DFT results

- amorphous In-Ga-Zn-O (In:Ga:Zn = 1:2:1), O atom (bonded to 2 In, 1 Ga and 1 Zn; 2.99 Å from the defect) at an O vacancy holding two H (charge +2; as one H on metal and a hydroxyl; the missing O was bonded to 2 In, 1 Ga and 1 Zn; nearest metals Zn at 2.0 Å, Ga at 2.1 Å, In at 2.5 Å, In at 2.9 Å and Ga at 3.2 Å): LAK on r2SCAN geometries (remark: such values missed their lab check; a learned potential made the glass) nuclear quadrupole coupling constant C_Q of ¹⁷O 2.05 MHz
- gaseous Rh(PF3)3⁻, singlet, anion of: tris(trifluorophosphine)rhodium: ωB97X-D3(BJ) Hirshfeld charge of the rhodium atom -0.15 e, Hirshfeld charge on each trifluorophosphine ligand -0.28 e
- Ga2O3 with an amorphous structure, O atom (bonded to 3 Ga; 3.54 Å from the defect) at an O vacancy (charge 0; the missing O was bonded to 3 Ga; nearest metals Ga at 1.4 Å, Ga at 1.6 Å, Ga at 2.1 Å, Ga at 3.0 Å and Ga at 3.4 Å): HSE06 on r2SCAN geometries (remark: such values missed their lab check; a learned potential made the glass) nuclear quadrupole coupling constant C_Q of ¹⁷O 4.83 MHz
- free-standing (100) slab of tetragonal (P42/nmc) ZrO2 with 8 cation layers, H2O adsorbed on both surfaces at 3 per 37 Å² each, indexed to lattice parameters 3.6, 3.6 and 5.2 Å: PBEsol on r2SCAN+rVV10 geometries (remark: the same calculation in r2SCAN+rVV10 missed its lab check) surface energy (mean of both faces, relative to the crystal and free H2O at 0 K) -0.3 J/m2
- Si-Si bond cleavage in Si(OH)3-SiH2OH (a cluster model of silicon) by HF2⁻ in aqueous solution, associative attack at 1 molar etchant, with 3 more water molecules included explicitly: ωB97M-V/C-PCM//B3LYP-D4 (remark: this method missed its lab check; the change with temperature is unreliable) lg(k/s⁻¹) per bond from Eyring theory at 80 °C and c(etchant) = 1 mol/L 2.7
- AsGa, As-site B (B_As), N_defect = 1e20 cm^-3, charge state -2, free-carrier scattering omitted: HSE06 (partly with r2SCAN force constants) + T-matrix and Boltzmann transport (remark: the same calculation in r2SCAN missed its lab check on dopants that give free carriers; the defect's scattering is probably a little low) average phonon-defect relaxation rate 1/τ at 0.5 THz, force-constant change only 0.0031 ns⁻¹, average phonon-defect relaxation rate 1/τ at 1 THz, force-constant change only 0.074 ns⁻¹, average phonon-defect relaxation rate 1/τ at 1.5 THz, force-constant change only 0.65 ns⁻¹, average phonon-defect relaxation rate 1/τ at 2 THz, force-constant change only 6.5 ns⁻¹, average phonon-defect relaxation rate 1/τ at 3 THz, force-constant change only 38 ns⁻¹, average phonon-defect relaxation rate 1/τ at 4 THz, force-constant change only 2.8 ns⁻¹
- amorphous SiO2 surface at a coverage of 4.1 OH per nm², N atom (in C8H25N4Sn; bonded to 2 C and Sn; one of 2 alike) of reacted Sn(NMe2)4 (turned into C8H25N4Sn (with H from the slab, on O)), adsorbate coverage of 0.69 per nm²: HSE06 ΔSCF on r2SCAN+rVV10 geometries (remark: not checked against measurements; one small patch, and a learned potential made the glass; the surface is metastable, as it has a lower form; other products may be lower) shift in N 1s binding energy from that of N bonded to 2 C and Sn in tetrakis(dimethylamido)tin(IV) vapour -0.15 eV
- gas-phase reaction HfCl4 + NH3 → HfCl3(NH2) + HCl: ωB97M-V//PBE0-D3(BJ) (remark: not checked against measurements; the saddle lies below the separated products; the barrier from the reactants' complex may be much higher) one-step barrier height in enthalpy at 298 K with respect to the free reactants 69.9 kJ mol⁻¹, one-step free-energy barrier at T = 298 K and p = 1 bar, measured from the isolated reactants 109 kJ mol⁻¹, one-step free-energy barrier at T = 500 K and p = 1 bar, measured from the isolated reactants 136 kJ mol⁻¹, one-step free-energy barrier at T = 700 K and p = 1 bar, measured from the isolated reactants 163 kJ mol⁻¹
- AlN, C interstitial defect (C_i), charge +1, spin 1/2, about Cs symmetry, nucleus: Al with 4 N at 1.86 to 1.90 Å, 4.46 Å from the atom with the most spin, mean of 2 alike: HSE06 hybrid DFT (remark: the sign means little, as η is near 1) e²qQ/h of ²⁷Al -2.52 MHz, quadrupole asymmetry parameter 0.95
- zinc blende Si0.5Ge0.5, Ge-site vacancy (V_Ge), an ordered alloy, charge -2, spin 1, about D2d symmetry, nucleus: Ge with 4 Si at 2.40 to 2.42 Å, 6.37 Å from the atom with the most spin, mean of 4 alike: r2SCAN on HSE06 geometries (remark: a lower, rearranged state exists; the state is in doubt) net unpaired spin inside the atomic Voronoi polyhedron 0.015 electrons
- cyclo[C(O)CH2CH2CHCHCH2CH2CH] surface species on copper (111): optB88-vdW//rev-vdW-DF2 (remark: the same calculation in rev-vdW-DF2 missed its lab check) reaction energy to form it from the gases H2O, CH4 and H2 7.88 eV
- first transition state for cleavage of the Si–O bond in the SiO2 cluster model Si(OH)2F-OSiH3 by H2PO4⁻ in aqueous solution, 3 further explicit waters, etchant at 1 mol/L, associative path; at this point: Si-O forms: ωB97M-V/SMD//B3LYP-D4 WBI(Si–O_leaving) 0.72, IAO-derived charge of the silicon center 1.95 e, IAO partial charge of the leaving oxygen atom -1.02 e, Wiberg bond index (WBI) for the incipient Si–O bond 0.19
- amorphous In-Ga-Zn-O (In:Ga:Zn = 1:1:2), Ga atom (bonded to 4 O at 1.81 to 1.94 Å), pristine, quenched model 6: r2SCAN meta-GGA (remark: such values missed their lab check; a learned potential made the glass; the sign means little, as η is near 1) NQCC C_Q for Ga-71 20.6 MHz, η (EFG) 0.93
- Hf2Si (I4/mcm), interstitial Hf: r2SCAN + transition-state theory with r2SCAN vibrations (remark: this method missed its lab check on diffusion in compounds; a lower path may exist) lg D of the defect itself, ⊥ c, 300 °C, D in cm² s⁻¹ -5.0
- CN adlayer on the Co/Si-terminated CoSi(100) surface, slab area 1.17 × 10⁻¹⁴ cm² per cell: optB88-vdW//rev-vdW-DF2 (remark: not checked against measurements) ΔEf per adsorbate at θ = 0.9 nm⁻² (ref. CH4(g), NH3(g), H2(g)) 2.19 eV, ΔEf per adsorbate at θ = 5.1 nm⁻² (ref. CH4(g), NH3(g), H2(g)) 2.32 eV, ΔEf per adsorbate at θ = 6.8 nm⁻² (ref. CH4(g), NH3(g), H2(g)) 2.36 eV
- rutile O2Ti (P42/mnm), Ti-site Cu (Cu_Ti), charge 0, spin 3/2, about C1 symmetry, nucleus: O with 3 Ti at 1.93 to 2.03 Å, 4.58 Å from the atom with the most spin, mean of 2 alike: HSE06 hybrid DFT (remark: a lower, rearranged state exists) ¹⁷O HFC principal value Aii (lowest in magnitude) 0.04 MHz, oxygen-17 hyperfine interaction tensor eigenvalue with the middle absolute value 0.09 MHz, largest-magnitude principal value of the ¹⁷O hyperfine tensor -4.08 MHz, core-polarisation term of the isotropic ¹⁷O HFCC 1.06 MHz